crystal	system	method	remark	result
amorphous Si₃N₄ with NH₂ and NH surface densities of 4.3 and 4.3 nm⁻², respectively	F atom (bonded to Cl; accepting an H bond from N; one of 3 alike) of intact adsorbed ClF3, coverage 0.86 per nm²	r²SCAN on r²SCAN+rVV10 geometries	one small patch, and a learned potential made the glass; the surface is metastable, as it has a lower form; at best metastable, as a reacted form is lower	Q_Bader of F (ground state) -0.53 e; CLS_max − CLS_min for F 1s over like atoms (initial state) 0.16 eV
bare AlN(10-10)	F atom (in F3Si; bonded to Si, and to Al of the surface) of reacted SiF4 (split into F3Si (on Al and N) and F (on Al)), coverage 1.08 per nm²	r²SCAN on r²SCAN+rVV10 geometries	other products may be lower	Q_Bader of F (ground state) -0.90 e; Q_Bader of F (final state, incl. core-hole charge) -0.09 e; adsorbate's uptake of Bader electrons in response to core ionisation (overstates the charge transfer) 0.16